Computed values

ωB97M-V/SMD//B3LYP-D4 with no outer waters predicts that [Ni(C2H3O2)3(H2O)3]⁻(aq) (octahedral, triplet, ligand bound by 3 carboxyl O; ligand, in any protonation state: acetate) has a HOMO level of -9.523 eV, an E_LUMO (possibly a diffuse state) of 0.807 eV, a Gibbs energy of solvation in a continuum solvent of -262.8 kJ/mol and a dipole moment μ about the centre of mass of 3.16 D.